Computed values

Calculations on ZnMoN2 (P63/mmc) (+0.75% biaxial strain in the (10-10) plane) with PET-MAD-S 1.6+D3(BJ) (machine-learned potential) yield an energy difference ΔE with respect to the unstrained lattice of 1.888 meV atom⁻¹ and a mean in-plane stress σ∥ (positive = tensile) of 4.199 GPa. Calculations on Rh3Ga2Al (P4/mmm) (on the lattice of Co3Ga2Al) with PET-OMat-S (machine-learned potential) (remark: without LO-TO splitting) yield a top zone-centre optical mode of 424 cm⁻¹. Calculations on α-Pt2Si (-2% uniaxial strain along [001]) with hybrid DFT (HSE06) yield a density of electronic states g(E) within roughly 0.2 eV on either side of the Fermi level of 0.229 states/eV per atom, an avg. Fermi velocity vF of 11.03 10⁵ m/s, an energy difference ΔE with respect to the unstrained lattice of 3.331 meV atom⁻¹ and a uniaxial tensile stress (negative in compression) of -2.480 GPa. Calculations on Al3B2As5 (Imm2) (on the lattice of Ga3B2As5) with DFT (LDA) yield a calculated band gap of 0.69 eV. Calculations on LiTlS (P3m1) with AM05 yield an average high-frequency dielectric constant of 6.483, a long-wavelength index of refraction (isotropic average) of 2.546 and a double refraction (ne − no) of -0.014. With DFT (r2SCAN), we obtain for Nb2TiSiC4 (P3m1) (+2.4% uniaxial strain along [11-20], other dimensions held) a mean nearest-neighbor separation of 2.006 Å, a shortest center-to-vertex distance in the Nb coordination polyhedron of 2.070 Å and a longest Nb–neighbour distance in the first coordination sphere of 2.104 Å. Calculations on TiCuAl (Immm) with hybrid DFT (HSE06) yield a calculated band gap of 0.00 eV. Calculations on TiRuAl2 (F-43m) (at 12 GPa) with B1WC yield a cell volume per atom of 13.2 Å³/atom.